[r2SCAN+U] gadolinium nickel oxide GdNi2O4 in No. 14: density = 7.66 g/cm³
[PBEsol, with the gap widened to HSE06's] CaSnN2 in R-3m, carriers: electrons: electronic permittivity with the gap widened to HSE06's = 6.4, static permittivity with the gap widened to HSE06's = 22.2
[Boltzmann equation in the hybrid HSE06] strontium calcium sulfide SrCaS2 in No. 166, temperature: 300: mean lattice thermal conductivity at 300 K by the Boltzmann equation in HSE06 = 8.03 W/(m K), lattice thermal conductivity in HSE06 at 300 K in the worst direction = 7.10 W/(m K), ratio of the best direction's lattice thermal conductivity to the worst's at 300 K by the Boltzmann equation in HSE06 = 1.21, mean width of the phonons, as a share of their frequency, at 300 K by the Boltzmann equation in HSE06 = 1.05 %, share of the lattice thermal conductivity that is tunnelling between modes at 300 K by the Boltzmann equation in HSE06 = 1.16 %
[r²SCAN] CdTi3Sn2W3O18 in No. 2: density = 6.72 g/cm³, cohesive energy = 6.01 eV/atom
[r2SCAN+rVV10] barium carbide Ba2C3 in No. 12: volume = 20.3 Å³ per atom
[r²SCAN] scandium titanium nitride ScTi2N3 in No. 71: calculated band gap = 0.00 eV
[HSE06] BeP2N4 in No. 122: calculated least direct gap = 5.24 eV
[r²SCAN] yttrium nitride Y8N7 in No. 225: formation energy = -1.81 eV per atom
[r²SCAN] Zn6Mn5Ge2SiN14 in No. 1: formation energy = -0.36 eV per atom
[r²SCAN] Cu12ZnAl2GeS16 in No. 121: shear modulus = 27 GPa, Young's modulus = 73 GPa
[r²SCAN] sodium lithium aluminum fluoride Na5LiAl2F12 in No. 146, (10-17) surface plane: surface energy = 0.56 J/m²
[r2SCAN, harmonic] KZnGa3P4 in P3m1: lowest optical phonon at Γ (negative if imaginary) by r2SCAN = 52 cm⁻¹, highest phonon at Γ without the LO shift by r2SCAN = 393 cm⁻¹, lowest phonon among the waves that double the cell (negative if imaginary) by r2SCAN = 24 cm⁻¹, most imaginary phonon (negative, or 0 if there is none) by r2SCAN = 0 cm⁻¹, top of the phonon spectrum by r2SCAN = 421 cm⁻¹, mean phonon frequency by r2SCAN = 220 cm⁻¹